Simulation summary

crystal, symmetry, functional, shear modulus G [GPa], Young's modulus E [GPa], Poisson's ratio σ, density ρ [g/cm3], inverse volume compressibility [GPa], universal elastic anisotropy index
Sc3ZrSb4, Cmmm, r2SCAN+rVV10, 45.4, 114, 0.26, 5.94, 79.3, 1.3
In7Se10, R32, r2SCAN+rVV10, 13.4, 33.3, 0.25, 5.28, 21.3, 0.25
Y2Ni4InSi3, P-4m2, DFT-r2SCAN, 60.5, 158, 0.31, 6.45, 137, 0.20
HoNi4P2, P4_2/mnm, DFT-r2SCAN, 85.3, 222, 0.30, 8.69, 185, 0.21
La9In3O2, P-3m1, DFT-r2SCAN, 27.4, 69.6, 0.27, 6.70, 50.9, 0.04
vaterite-type erbium borate, C2/c, DFT-r2SCAN, 110, 276, 0.26, 7.10, 186, 0.22
MnSn4Se5, I4, r2SCAN+rVV10, 21.5, 54.4, 0.26, 5.93, 37.2, 3.2
YRhAg2, I4/mmm, DFT-r2SCAN, 41.5, 111, 0.34, 9.26, 111, 1.9